With the Bethe-Salpeter equation (on r²SCAN's bands), we obtain for Rb(AsF₃)(BF₄) [P2₁3, No. 198] (gap: G0W0) a binding energy of the lowest singlet exciton by the Bethe-Salpeter equation of 3.129 eV, a height of the first bright exciton above the lowest singlet of 11 meV, a separation of the lowest singlet from the first that isn't dark of 11 meV, a total oscillator strength of the first bright exciton of 2.54 per nm³, a best-polarised oscillator strength of the first bright exciton of 2.5 per nm³ and a height of the lowest singlet exciton above the lowest triplet of 2028.8 meV.

Calculations on CsCrF₇ [R3, No. 146] with the Bethe-Salpeter equation (on r²SCAN's bands) yield a binding energy of the lowest singlet exciton by the Bethe-Salpeter equation of 3.153 eV, a height of the first bright exciton above the lowest singlet of 2030 meV, a total oscillator strength of the first bright exciton of 0.16 per nm³, a best-polarised oscillator strength of the first bright exciton of 0.5 per nm³ and a height of the lowest singlet exciton above the lowest triplet of 171.9 meV.

With the Bethe-Salpeter equation (on r²SCAN's bands), we obtain for Br₃Cl [Pma2, No. 28] a binding energy of the lowest singlet exciton by the Bethe-Salpeter equation of 1.239 eV, a height of the first bright exciton above the lowest singlet of 90 meV, a total oscillator strength of the first bright exciton of 0.36 per nm³, a best-polarised oscillator strength of the first bright exciton of 1.1 per nm³ and a height of the lowest singlet exciton above the lowest triplet of 515.4 meV.

Calculations on SnBrF [Pnma, No. 62] (gap: HSE06) with the Bethe-Salpeter equation (on r²SCAN's bands) yield a binding energy of the lowest singlet exciton by the Bethe-Salpeter equation of 0.342 eV, a height of the first bright exciton above the lowest singlet of 0.000 meV, a total oscillator strength of the first bright exciton of 0.55 per nm³ and a best-polarised oscillator strength of the first bright exciton of 1.7 per nm³.

Calculations on BNH₂ [P3m1, No. 156] with the Bethe-Salpeter equation (on r²SCAN's bands) yield a binding energy of the lowest singlet exciton by the Bethe-Salpeter equation of 0.424 eV, a height of the first bright exciton above the lowest singlet of 315 meV and a height of the lowest singlet exciton above the lowest triplet of 28.3 meV.

Calculations on LiWSbO₆ [Pbcn, No. 60] with the Bethe-Salpeter equation (on r²SCAN's bands) yield a binding energy of the lowest singlet exciton by the Bethe-Salpeter equation of 0.662 eV, a height of the first bright exciton above the lowest singlet of 0.000 meV, a separation of the lowest singlet from the first that isn't dark of 0.000 meV, a total oscillator strength of the first bright exciton of 0.26 per nm³, a best-polarised oscillator strength of the first bright exciton of 0.8 per nm³ and a height of the lowest singlet exciton above the lowest triplet of 59.4 meV.

With the Bethe-Salpeter equation (on r²SCAN's bands), we obtain for Ra₂LaI₂Br₅ [P2₁/m, No. 11] (gap: HSE06) a binding energy of the lowest singlet exciton by the Bethe-Salpeter equation of 1.020 eV, a separation of the lowest singlet from the first that isn't dark of 13 meV and a height of the lowest singlet exciton above the lowest triplet of 26.1 meV.

With the Bethe-Salpeter equation (on r²SCAN's bands), we obtain for CsLi₂TlCl₄ [P-4m2, No. 115] a binding energy of the lowest singlet exciton by the Bethe-Salpeter equation of 0.919 eV, a height of the first bright exciton above the lowest singlet of 0.000 meV, a total oscillator strength of the first bright exciton of 3.81 per nm³ and a height of the lowest singlet exciton above the lowest triplet of 365.7 meV.